When the reaction CH3O3S* + H2 → MeSO3H + H* at a full inhibitor layer of methanesulfonic acid (bound by MeSO3H + OH* → CH3SO3* + H2O; 3.4 per nm²) on amorphous SiO2 with 4.1 OH per nm² (1.45 nm² cell) is calculated with HSE06-D3(BJ)//r2SCAN+rVV10 (remark: r2SCAN+rVV10 missed its lab check on layers' densities and losses; one patch of a glass that a learned potential made; the slab has a lower form), the energy barrier with respect to the adsorbed state is 1.77 eV, the E_TS − E(separated reactants) is 1.65 eV, the reaction energy from the separated reactants to the adsorbed products is 0.40 eV, the reaction energy from the separated reactants to the separated products is 1.23 eV and the energy required to desorb the gaseous product is 0.82 eV.